{"formula": "La3RuBr3", "sg": "I4_132, cubic", "xc": "r²SCAN+rVV10", "unscreened plasma energy of the conduction electrons [eV]": 1.32, "lowest bulk plasmon energy [eV]": 10.51, "solar absorptance α_s (opaque) [%]": 70, "T_vis of a 10 nm film [%]": 46, "⟨ε_2^inter⟩ (800–2500 nm)": 5.9}
{"formula": "SrAg5Al2", "sg": "Immm, orthorhombic", "xc": "r²SCAN", "d_NN(Ag–Al) [Å]": 2.59, "d_NN(Sr–Al) [Å]": 3.39}
{"formula": "NbMnGa", "sg": "Imma, orthorhombic", "xc": "r²SCAN", "C44 [GPa]": 103, "C55 [GPa]": 93.0, "C66 [GPa]": 108}
{"formula": "Ag4Zn5Ga", "sg": "P4/mmm, tetragonal", "xc": "r²SCAN", "ε_1 at 633 nm": -29, "Im(ε) at 633 nm": 15}
{"formula": "CsLaSiS4", "sg": "P21/m", "xc": "r²SCAN+rVV10", "average QTAIM atomic volume of Cs [Å3]": 38.1, "average QTAIM atomic volume of La [Å3]": 21.0, "average QTAIM atomic volume of Si [Å3]": 5.4, "average QTAIM atomic volume of S [Å3]": 32.3}
{"formula": "C14H17N5OS2Zn", "sg": "P-1", "xc": "HSE06", "theoretical E_gap [eV]": 3.24}
{"formula": "Zr6FeAs2", "sg": "P-62m", "xc": "r²SCAN", "remark": "metallic, and in good metals electrons carry most of the heat", "B/G": 1.99, "v_l [km/s]": 5.34, "S-wave velocity V_S [km/s]": 2.93, "mean sound velocity v_m [km/s]": 3.26, "characteristic Debye temperature Θ [K]": 360, "lower limit of lattice thermal conductivity [W m⁻¹ K⁻¹]": 0.86}
{"formula": "Ni2PtIn", "sg": "I4/mmm, tetragonal", "xc": "r²SCAN", "interband contribution to ε_2 at 3 eV": 11, "interband contribution to ε_2 at 5 eV": 6.6}